{"compound": "Hf2BN", "space_group": "Cmcm", "method": "PBE", "formation energy [eV per atom]": -1.2}